{"compound": "AgAuS2", "space_group": "C2/m", "method": "r²SCAN+rVV10", "remark": "without LO-TO splitting", "maximum zone-center phonon frequency (no LO-TO splitting) [cm⁻¹]": 326}
{"compound": "monoclinic LaDy3S6", "space_group": "P2_1/m", "method": "r²SCAN", "remark": "without LO-TO splitting", "maximum zone-center phonon frequency (no LO-TO splitting) [cm⁻¹]": 341}
{"compound": "Co4MnSe8", "space_group": "F-43m", "method": "r²SCAN", "remark": "without LO-TO splitting", "maximum zone-center phonon frequency (no LO-TO splitting) [cm⁻¹]": 274}
{"compound": "monoclinic Nb2Se", "space_group": "C2/m", "method": "r²SCAN", "remark": "without LO-TO splitting", "maximum zone-center phonon frequency (no LO-TO splitting) [cm⁻¹]": 252}
{"compound": "cubic LaGaO3", "method": "r²SCAN", "remark": "without LO-TO splitting", "maximum zone-center phonon frequency (no LO-TO splitting) [cm⁻¹]": 656}
{"compound": "Bi2Te2S", "space_group": "R3m", "method": "r²SCAN+rVV10", "remark": "without LO-TO splitting", "maximum zone-center phonon frequency (no LO-TO splitting) [cm⁻¹]": 208}
{"compound": "Rb3MgH5", "space_group": "I4/mcm", "method": "r²SCAN", "remark": "without LO-TO splitting", "maximum zone-center phonon frequency (no LO-TO splitting) [cm⁻¹]": 1363}
{"compound": "monoclinic Gd2MoO6", "space_group": "C2/c", "method": "PBEsol+U", "remark": "without LO-TO splitting", "maximum zone-center phonon frequency (no LO-TO splitting) [cm⁻¹]": 851}
{"compound": "triclinic ScCrV2O6", "space_group": "P1", "method": "r²SCAN+U", "remark": "without LO-TO splitting", "maximum zone-center phonon frequency (no LO-TO splitting) [cm⁻¹]": 661}
{"compound": "monoclinic K2LiVO4", "space_group": "C2/m", "method": "r²SCAN", "remark": "without LO-TO splitting", "maximum zone-center phonon frequency (no LO-TO splitting) [cm⁻¹]": 882}
{"compound": "YScW2N6", "space_group": "C2/c", "method": "r²SCAN", "remark": "without LO-TO splitting", "maximum zone-center phonon frequency (no LO-TO splitting) [cm⁻¹]": 1052}
{"compound": "hexagonal LaTa7O19", "space_group": "P-6c2", "method": "r²SCAN", "remark": "without LO-TO splitting", "maximum zone-center phonon frequency (no LO-TO splitting) [cm⁻¹]": 991}
{"compound": "Mg3Au", "space_group": "P63/mmc", "method": "r²SCAN", "remark": "has imaginary modes; without LO-TO splitting", "maximum zone-center phonon frequency (no LO-TO splitting) [cm⁻¹]": 296}
{"compound": "monoclinic CuVO(SeO3)2", "space_group": "P2_1/c", "method": "r²SCAN+rVV10", "remark": "without LO-TO splitting", "maximum zone-center phonon frequency (no LO-TO splitting) [cm⁻¹]": 977}
{"compound": "SrCa3Cu2O6", "space_group": "Cm", "method": "r²SCAN", "remark": "without LO-TO splitting", "maximum zone-center phonon frequency (no LO-TO splitting) [cm⁻¹]": 631}
{"compound": "β-SrCN2", "method": "r²SCAN", "remark": "without LO-TO splitting", "maximum zone-center phonon frequency (no LO-TO splitting) [cm⁻¹]": 2040}